| crystal | symmetry | method | remark | result |
|---|---|---|---|---|
| cubic Mg-Au-In compound Mg₃AuIn | Pm-3m, #221 | r²SCAN | - | real part of the dielectric function at 633 nm -22; dielectric loss factor ε″ at 633 nm wavelength 14 |
| tetragonal LaPd₄Te₂ (lanthanum palladium telluride) | P4₂/mnm, #136 | r²SCAN | - | interband ε2 averaged over 800–2500 nm 21 |
| orthorhombic Sc-Zr-Co compound Sc₃ZrCo₂ | Pmc2₁, #26 | r²SCAN | - | Fermi-level density of states 0.92 per eV per atom |
| monoclinic Rb₂U₂ZrSe₆ (rubidium uranium zirconium selenide) | C2/m, #12 | r²SCAN+rVV10 | - | net spin moment 0.55 μB per atom |
| Mo2Fe3Ni | P63/mmc | r²SCAN | - | volume-normalised absorption cross-section of a small spherical particle in water over 400–700 nm 9.9 μm²/μm³; volume-normalised absorption cross-section of a small spherical particle in water over 700–1350 nm 3.1 μm²/μm³ |
| orthorhombic La-Ag-Sn compound La₃Ag₄Sn₄ | Immm, #71 | r²SCAN | - | electric field gradient (EFG) Vzz at silver nuclei -2.98 ×10²¹ V/m²; asymmetry parameter of the electric field gradient at Ag 0.46 |
| orthorhombic LaAuZn₂Si (lanthanum gold zinc silicide) | Imm2, #44 | r²SCAN | metallic, and in good metals electrons carry most of the heat | Wiedemann–Franz estimate of κe at T = 300 K 36 W/m·K; Pugh's ratio B/G 2.07; speed of sound (longitudinal) 4.33 km/s; shear wave velocity 2.35 km/s; mean sound velocity vm 2.62 km/s; θD 291 K; minimum lattice thermal conductivity 0.70 W/m·K |
| monoclinic SrMoF₅ (strontium molybdenum fluoride) | C2/c, #15 | HSE | - | size of the largest magnetic moment inside any molybdenum atomic sphere 1.70 Bohr magnetons |